Simulation summary

## Ir(CH2CHCH2)(CO) adsorbed on Al/Ir-terminated IrAl(110)
rev-vdW-DF2 results
nearest surface Al distance from adsorbate Ir: 2.42 angstrom
shortest Ir(adsorbate)–Ir(surface) bond length: 2.74 angstrom
nearest surface Ir distance from adsorbate C: 2.03 angstrom
max. Ir-C bond length (adsorbate): 2.20 angstrom
length of the C–C bond in the adsorbed state: 1.42 angstrom
r(C–O) within the adsorbate: 1.19 angstrom